DFT results

r2SCAN run on MgYAlGe2 (space group P3m1, No. 156) finished: electronic density of states near the Fermi level (within about 0.4 eV) = 0.132 states/eV per atom
MACE-MPA-0 (machine-learned potential) run on PbO2 (space group C2/m) finished: ΔE_f = -0.98 eV/atom; vs experiment: PbO2 (P42/mnm): formation enthalpy -274.47 kJ/mol (298 K)
r2SCAN+SOC run on (111) Sc2Ir6B surface (space group Fm-3m, No. 225), thickness t = 18.4 Å finished: electronic density of states near the Fermi level (within about 0.2 eV) = 0.666 states/eV per atom
r2SCAN run on (100) AuSn3Sb surface (space group P2_1/c, No. 14), thickness t = 9.6 Å (remark: doubtful: it includes the strain energy of another functional's geometry) finished: surface energy = 0.35 J m⁻²
PET-OMat-S (machine-learned potential) run on Mg3Pb5S8 (space group Amm2), Ga substituting for Mg (site 1 of 2), 1 in 6 finished: energy of substitution = 2.06 eV
r2SCAN run on Co2AgAl2 (space group R3m, No. 160), Ga on the Al site (Ga_Al) (next to 3 Ag, 6 Al and 3 Co), 1/14 substitution finished: maximum local spin moment = 1.641 μB
r2SCAN run on Hf2MoRu (space group P4/mmm, No. 123), neutral Ru-on-Hf antisite defect (Ru_Hf), 32-atom simulation cell finished: electronic density of states near the Fermi level (within about 0.4 eV) = 0.793 states/eV per atom
r2SCAN run on In6N2P3Sb (space group Pm, No. 6), S on the P site (S_P) (site 2 of 3), 1/6 substitution finished: electronic density of states near the Fermi level (within about 0.4 eV) = 0.143 states/eV per atom